First-principles data

compound & space group & functional & E_f [eV atom⁻¹] & observed \\
\hline
In3AsS3 & Cm & r²SCAN & -0.6 & - \\
Li2TaNbO6 & Amm2 & revTPSS & -2.4 & - \\
β-Ta2H & - & LDA & -0.2 & Ta2H (phase not stated): formation enthalpy -32.6 kJ/mol (single crystal, 298 K) \\
NbAu3 & P4/nmm & MACE-MPA-0 (machine-learned potential) & 0.0 & - \\